First-principles data

a free-standing (111) film of 5 cation layers cut from polar orthorhombic (Pca21) ZrO2, polar axis c, with 2 H2O taken up on each face and 1 × (H⁺ taken off on the positive face and H⁺ added on the negative face) per 46 Å² cell; r2SCAN+rVV10 (remark: not checked against measurements); interplanar spacing of cation planes 1 and 2, indexed from the surface the polarization points toward: 2.965 Å; interplanar spacing of cation planes 2 and 3, indexed from the surface the polarization points toward: 2.957 Å; interplanar spacing of cation planes 3 and 4, indexed from the surface the polarization points toward: 2.964 Å; interplanar spacing of cation planes 4 and 5, indexed from the surface the polarization points toward: 2.966 Å
Ge-doped polar orthorhombic ZrO2 (Pca2₁) with Ge on 6.25% of cation sites, film orientation (001), biaxial strain +2%, alloy model: one Zr30Ge2O64 SQS, domain state: single, tensor axes: 1 = long axis, 3 = P direction from the fluorite reference; PBEsol (remark: not checked against measurements); piezoelectric coefficient e33: -2.19 C/m2; piezoelectric coefficient e31: -2.88 C/m2; piezoelectric coefficient e32: -1.99 C/m2; piezoelectric coefficient e15: -0.56 C/m2; piezoelectric coefficient e24: 0.81 C/m2
amorphous Si3N4 with 4.3 NH2 and 4.3 NH per 100 Å² of surface, reaction N-H* + MoO2Cl2 → N-MoO2Cl* + HCl at a full inhibitor layer of benzotriazole (bound by benzotriazole + NH2* → C6H4N3* + NH3; 3.4 per nm²), 1.16 nm² supercell, gas pressure 10 Pa; transition-state theory on ωB97M-V//r2SCAN+rVV10 (remark: not checked against measurements; a higher saddle may lie on the way; an unconfirmed saddle; its edge-sharing tetrahedra may be unusually reactive; one patch of a glass that a learned potential made; the slab has a lower form; with estimated vibrations); log k (base 10, k in s⁻¹) for the surface reaction from the adsorbed state at 400 °C: -1.5
Al8Mo3 [C2/m, monoclinic], stoichiometric, monoclinic cell with β = 101°; PBEsol + transition-state theory with r2SCAN vibrations (remark: the same calculation in r2SCAN missed its lab check on diffusion in compounds; a lower path may exist); Arrhenius activation energy of the a-axis net-transport diffusion coefficient (not the tracer one) of Mo at 300 °C: 5.01 eV; log10 D_Mo (cm²/s) at 100 °C, ∥ a, net transport, not tracer: -66.4; log10 D_Mo (cm²/s) at 300 °C, ∥ a, net transport, not tracer: -42.8; log10 D_Mo (cm²/s) at 400 °C, ∥ a, net transport, not tracer: -36.3
CHC adsorbed on Ru(0001) with an F precoverage of 11.8 nm⁻², 1.02 nm² of surface per periodic cell; r2SCAN+rVV10//rev-vdW-DF2 (remark: the same calculation in rev-vdW-DF2 missed its lab check on clean surfaces); formation energy w.r.t. CH4(g) + H2(g): 4.07 eV; ΔE_ads relative to the clean surface (positive = weaker adsorption): 2.08 eV
ZnEt2 adsorbed on bare monoclinic HfO2(-111), 0.76 intact molecules per nm²; RPA@PBEsol//r2SCAN+rVV10 (remark: not checked against measurements); E_ads (negative for stable adsorption): -1.20 eV
Al3Sc [Pm-3m], Nb on Al's site; RPBE (remark: not checked against measurements); relative formation energy of Nb (most stable site = 0) under extreme Al-rich conditions, at which a native defect forms at no energy cost: 2.41 eV; relative formation energy of Nb (most stable site = 0) under extreme Sc-rich conditions, at which a native defect forms at no energy cost: 0.00 eV; ΔE_f relative to the most stable Nb site (midpoint chemical potentials): 0.93 eV
a-InGaZnO (In:Ga:Zn = 1:3:6), Zn atom (bonded to 5 O; 3.60 Å from the defect) at an O vacancy holding two H (charge 0; as two H on metals; the missing O was bonded to 1 In, 1 Ga and 2 Zn; nearest metals Ga at 1.8 Å, Zn at 1.8 Å, Zn at 2.5 Å, In at 2.9 Å and Zn at 3.5 Å); HSE06 on r2SCAN geometries (remark: such values missed their lab check; a learned potential made the glass; includes a lasting rearrangement of the glass); ⁶⁷Zn NMR quadrupolar coupling parameter C_Q: 5.2 MHz